DFT results

crystal, symmetry, system, method, remark, result
gas-phase dissociative electron attachment e⁻ + SbMe2(NCO) → SbMe2 + NCO⁻, -, -, PBE0-D3(BJ)//ωB97X-D3(BJ), not checked against measurements, "E_th (thermochemical, 0 K) 0.08 eV"
amorphous In-Ga-Zn-O (In:Ga:Zn = 2:3:1), -, "O atom (bonded to 2 In, 1 Ga and 1 Zn; 3.72 Å from the defect) at an O vacancy holding two H (charge +2; as one H on metal and a hydroxyl; the missing O was bonded to 2 In, 1 Ga and 1 Zn; nearest metals Ga at 1.8 Å, In at 2.2 Å, Zn at 2.5 Å, In at 2.5 Å and In at 3.6 Å)", r²SCAN, such values missed their lab check; a learned potential made the glass, ¹⁷O QCC (C_Q) 3.13 MHz; asymmetry η_Q of the quadrupole coupling tensor 0.26
gas-phase ion-pair formation e⁻ + Hnacnac → CH3NC(CH3)CHCCH3⁺ (rearranged) + NHMe⁻ + e⁻, -, "parent molecule: N,N'-dimethyl-2,4-pentanediimine (enamine)", r2SCAN-D4//ωB97X-D3(BJ), not checked against measurements, "E_th (thermochemical, 0 K) 9.10 eV"
gaseous Se2, -, name: diselenium, ωB97M-V//ωB97X-D3(BJ), -, adiabatic EA 1.95 eV
polar orthorhombic (Pca21) HfO2 with Ca on 3.12% of the cation sites and compensating vacancies on 1.56% of the O sites, -, "(111) layer under equibiaxial strain of 0%, one Hf31CaO63 special quasi-random cell, domain-wall-free switching with interchange of spacer and polar sublayers", GGA-PBEsol, not checked against measurements, E_reversed − E_initial (dopants fixed in place) 18.4 meV per formula unit; P_sp (half the switching charge along c) 50.6 μC/cm²
diamond cubic Si, Fd-3m, "Ge on Si's site next to interstitial C, charge -1, spin 1/2, about Cs symmetry, nucleus: C with 3 Si at 1.76 to 1.80 Å, part of the defect, 1.76 Å from the atom with the most spin", PBEsol on HSE06 geometries, -, site spin magnetisation (Voronoi-cell integration) 0.010 electrons
amorphous In-Ga-Zn-O (In:Ga:Zn = 5:1:6), -, "O atom (bonded to 2 In and 2 Zn at 1.97 to 2.15 Å), undefected host, quenched structure no. 2", r²SCAN, "such values missed their lab check; a learned potential made the glass; the sign means little, as η is near 1", ¹⁷O QCC (C_Q) -2.17 MHz; asymmetry η_Q of the quadrupole coupling tensor 0.91
amorphous In-Ga-Zn-O (In:Ga:Zn = 1:2:1), -, "In atom (bonded to 5 O; to 6 O without the defect; 2.50 Å from the defect) at an O vacancy holding two H (charge +2; as one H on metal and a hydroxyl; the missing O was bonded to 2 In, 1 Ga and 1 Zn; nearest metals Zn at 2.0 Å, Ga at 2.1 Å, In at 2.5 Å, In at 2.9 Å and Ga at 3.2 Å)", r²SCAN, "not checked against measurements; a learned potential made the glass; without the cell's charged background, about 0.2 eV higher per unit of positive charge; with the core hole its sign may differ", initial-state In 1s core-level binding energy shift relative to the In average in the defect-free film 0.53 eV; defect-induced initial-state shift in the In 1s binding energy of the same atom 0.47 eV